{"compound": "Ni2MnGa", "space_group": "Fm-3m", "system": "(100) surface, ending in half a plane of MnGa over 2 Ni", "method": "DFT-r2SCAN", "on-site magnetic moment μ of the outermost Mn atoms [Bohr magnetons]": 4.04, "on-site magnetic moment μ of the outermost Ni atoms [Bohr magnetons]": 0.58}
{"compound": "(001)-oriented orthorhombic GaAuLa surface", "space_group": "Imm2, #44", "system": "terminated by half a layer of Au over 2 Ga and, on the other side, terminated by half a layer of Au over La", "method": "DFT-r2SCAN", "mean specific surface energy [J m⁻²]": 1.32, "directionally averaged mean tensile surface stress f [N/m]": 0.4}